Calculated properties

Crystal  System  Method  H-Si distance at the transition state (a bond that the reaction forms) [Å]  Ge-Cl distance at the transition state (a bond that the reaction forms) [Å]  H-Ge distance at the transition state (a bond that the reaction breaks) [Å]  Si-Cl distance at the transition state (a bond that the reaction breaks) [Å]  Lower bound on the transition state's imaginary frequency [cm-1]
chlorine-terminated Si(001)-2×1 surface with one carbon atom just beneath the reaction site  reaction GeH4(g) + Cl* → H* + GeH3Cl(g) (exchange with a surface group; the two bonds swap partners) at a surface Si atom, surface cell area 2.36 nm²  r2SCAN+rVV10  1.58  2.57  1.89  2.44  262
Cl-covered Si(001)-2×1, strained by +3.0% in its plane  reaction GeH4(g) + Cl* → H* + GeH3Cl(g) (exchange with a surface group; the two bonds swap partners) at a surface Si atom, surface cell area 2.51 nm²  r2SCAN+rVV10  1.58  2.65  1.82  2.63  244
chlorine-terminated Si(001)-2×1 surface with one germanium atom just beneath the reaction site  reaction GeH4(g) + Cl* → H* + GeH3Cl(g) (exchange with a surface group; the two bonds swap partners) at a surface Si atom, surface cell area 2.36 nm²  r2SCAN+rVV10  1.59  2.59  1.85  2.44  296